crystal & symmetry & system & theory & remark & result \\
\hline
alpha-Al2O3 & R-3c, #167 & O-site vacancy (VO), charge 0 & r2SCAN & such values missed their lab check, which had only other elements & initial-state Al 2p binding-energy shift from the perfect crystal (mean over 2 atoms 1.8 Å from the defect's centre) 0.03 eV; initial-state Al 2p binding-energy shift from the perfect crystal (mean over 2 atoms 2.0 Å from the defect's centre) 0.01 eV; initial-state Al 2p binding-energy shift from the perfect crystal (mean over 2 atoms 4.2 Å from the defect's centre) 0.07 eV \\
wurtzite AlN & P6_3mc, #186 & pair made of a H interstitial defect and a native N interstitial (H_i–N_i), charge 0 & r2SCAN & such values missed their lab check, which had only other elements & initial-state Al 2p binding-energy shift from the perfect crystal (one atom 1.9 Å from the defect's centre) -0.11 eV; initial-state Al 2p binding-energy shift from the perfect crystal (one atom 2.0 Å from the defect's centre) 0.07 eV; initial-state Al 2p binding-energy shift from the perfect crystal (one atom 2.4 Å from the defect's centre) -0.13 eV; initial-state Al 2p binding-energy shift from the perfect crystal (one atom 2.6 Å from the defect's centre) 0.04 eV; initial-state Al 2p binding-energy shift from the perfect crystal (one atom 2.8 Å from the defect's centre) 0.15 eV; initial-state Al 2p binding-energy shift from the perfect crystal (one atom 3.0 Å from the defect's centre) 0.09 eV \\